Simulation summary

We ran r²SCAN+rVV10 on Hg1 La1 Rb1 S3 (Cmcm, orthorhombic) and found that its E_hull is 16 meV per atom, its atomisation energy per atom is 4.04 eV per atom, its ρ_calc is 5.05 g/cm³ and its ΔH_f (incl. SOC) is -1.541 eV per atom.
We ran r²SCAN shifted to the HSE06 gap on As2 Cu1 Ga3 Se2 (P-4m2, tetragonal) and found that its calculated E_onset − E_g is 0.04 eV, its direct absorption edge (α = 10 μm⁻¹) is 2.08 eV, its direct absorption coefficient at 589 nm is 10 per μm and its limiting efficiency of a 0.5-micrometre-thick solar cell based on the direct absorption spectrum is 29.2 %.
We ran r2SCAN on Cu2 Mn2 P4 Sr3 (P-3m1, trigonal) and found that its V/N is 20.9 Å3/atom.
When Cu2MnCr3S8 (Pmna) is calculated with r2SCAN, the shear modulus of elasticity is 41.5 GPa, the E-modulus is 109 GPa, the Poisson ratio (ν) is 0.31, the ρ_calc is 4.14 g/cm³, the inverse volume compressibility is 95.8 GPa and the universal anisotropy index (5G_V/G_R + K_V/K_R − 6) is 0.01.